DFT results

When Ba3SnCl8 [I4/mmm, no. 139] is calculated with r2SCAN+rVV10, the energy separation ΔE to the next valence band is 0.71 eV.